Calculations on Pd2Cu2InSn (I4mm) with SevenNet-0 (machine-learned potential) (remark: without LO-TO splitting) yield a top zone-centre optical mode of 185 cm⁻¹. Calculations on Nb5W4Mo (P4/mmm) with PBEsol (remark: without LO-TO splitting) yield a top zone-centre optical mode of 261 cm⁻¹. Calculations on Hf2ZrTiN4 (P3m1) with PBEsol (remark: without LO-TO splitting) yield a top zone-centre optical mode of 669 cm⁻¹. With PET-MAD-S 1.6 (machine-learned potential), we obtain for In5N2AsSb2 (Cm) (remark: without LO-TO splitting) a top zone-centre optical mode of 506 cm⁻¹. Calculations on Pt5Sn (C2/m) with PBEsol (remark: without LO-TO splitting) yield a top zone-centre optical mode of 185 cm⁻¹. With PBEsol, we obtain for TiAuZn2 (F-43m) (remark: without LO-TO splitting) a top zone-centre optical mode of 219 cm⁻¹. With PET-OMat-S (machine-learned potential), we obtain for La2NiAl4Ge2 (I4/mmm) (remark: without LO-TO splitting) a top zone-centre optical mode of 367 cm⁻¹. With PBEsol, we obtain for SrCu2Sn (P6_3/mmc) (remark: without LO-TO splitting) a top zone-centre optical mode of 210 cm⁻¹. Calculations on CaRhN (P4/mmm) with PET-MAD-S 1.6 (machine-learned potential) (remark: without LO-TO splitting) yield a top zone-centre optical mode of 816 cm⁻¹. With PET-OMat-S (machine-learned potential), we obtain for Mn3Al2B2 (Cmmm) (remark: without LO-TO splitting) a top zone-centre optical mode of 893 cm⁻¹. With PET-OMAD-S (machine-learned potential), we obtain for MgPd5Zn2 (I4/mmm) (remark: without LO-TO splitting) a top zone-centre optical mode of 260 cm⁻¹. With PET-OMat-S (machine-learned potential), we obtain for CaSn2Se3 (C2/m) (remark: without LO-TO splitting) a top zone-centre optical mode of 175 cm⁻¹.